Calculated properties

| Formula | Symmetry | Case | Functional | pMOS SS [mV per decade] | DIBL of the pFET [mV/V] | Hole mobility along the channel [cm2/V·s] | Polar optical phonon scattering rate of holes in the channel [per ps] |
|---|---|---|---|---|---|---|---|
| In1 S1 | Pnnm | carriers: holes, level: amset-hse06, length: 16, thickness: 5, oxide: 1, gates: 2, supply: 0.7, off: -8 | hybrid DFT (HSE06) | 69 | 50 | 75.9 | 61.4 |